Computed values

When the (112̄0) surface of ZnWN₂ (zinc tungsten nitride) [P6₃/mmc, no. 194] (7.2 Å thick film) is calculated with HSE06, the surface energy is 2.8 J/m².
When intermetallic Fe₃Co [Cmmm, no. 65] is calculated with r²SCAN+rVV10, the density of states within about 0.4 eV of the Fermi level is 0.449 states/eV per atom, the spin polarisation near the Fermi level is -40.56 % and the largest spin moment on one atom is 2.874 μB.
We ran r²SCAN-L on the Zn_{Ga} defect (8-fold site) in intermetallic Sr₂Pt₄PdGa₃ [P4̄m2, no. 115] (1-in-12 replacement) and found that its density of states within about 0.4 eV of the Fermi level is 0.414 states/eV per atom.
We ran r²SCAN on YPt5AlGa [Fmm2] and found that its density of states within about 0.4 eV of the Fermi level is 0.232 states/eV per atom and its energy of mixing from YPt5Al2 and YPt5Ga2 in the I4/mmm structure is 1.109 meV/atom.
When a nanosheet of HfZrTaSe₆ (hafnium zirconium tantalum selenide) is calculated with r²SCAN, the work function is 5.1 eV.
We ran r²SCAN on InNOZn [Pca2₁, no. 29] and found that its volume is 14 Å³ per atom.
We ran PET-MAD-S 1.6 (machine-learned potential) on the (101) surface of argentic fluoride [I4/mcm, no. 140] (3.7 Å thick film) (remark: doubtful) and found that its surface energy is 0.3 J/m².
When Au substituting for Pt in CoPtNiAl3 [P4/mmm] (1 in 8) is calculated with PBEsol, the density of states within about 0.4 eV of the Fermi level is 0.441 states/eV per atom.
When NiAs-type titanium monosulphide is calculated with WC, the density of states within about 0.4 eV of the Fermi level is 0.562 states/eV per atom.
When Hf₅ZrRuS (hafnium zirconium ruthenium sulfide) [P1, no. 1] is calculated with PET-OMat-S (machine-learned potential), the bulk modulus is 121 GPa.
When Fr2KI3 [P-3m1] is calculated with PET-MAD-S 1.6 (machine-learned potential), the formation energy is -1.8 eV per atom.
When Al substituting for Pd in PdNb2S4Se2 [C2/m] (1 in 5) is calculated with r²SCAN (remark: doubtful: it includes the strain energy of another functional's geometry), the substitution energy is -0.6 eV.